{"compound": "AgIn5O8", "space_group": "F-43m", "method": "r2SCAN meta-GGA", "shear modulus μ [GPa]": 34.1, "modulus of elasticity in tension [GPa]": 94.7, "Poisson coefficient": 0.39, "ρ_calc [g/cc]": 6.92, "bulk modulus B [GPa]": 142, "universal elastic anisotropy index": 0.26}
{"compound": "C2H12N6O6S2Zn", "space_group": "Fdd2, No. 43", "method": "r2SCAN+rVV10", "shear modulus μ [GPa]": 10.3, "modulus of elasticity in tension [GPa]": 27.9, "Poisson coefficient": 0.35, "ρ_calc [g/cc]": 1.91, "bulk modulus B [GPa]": 30.8, "universal elastic anisotropy index": 1.3}
{"compound": "LiVO2(TeO3)", "space_group": "P212121", "method": "r2SCAN meta-GGA", "shear modulus μ [GPa]": 29.8, "modulus of elasticity in tension [GPa]": 71.5, "Poisson coefficient": 0.20, "ρ_calc [g/cc]": 4.31, "bulk modulus B [GPa]": 38.9, "universal elastic anisotropy index": 0.33}
{"compound": "C18H17Cl2NO5", "space_group": "P1, No. 1", "method": "r2SCAN+rVV10", "shear modulus μ [GPa]": 5.4, "modulus of elasticity in tension [GPa]": 14.0, "Poisson coefficient": 0.30, "ρ_calc [g/cc]": 1.53, "bulk modulus B [GPa]": 11.5, "universal elastic anisotropy index": 1.0}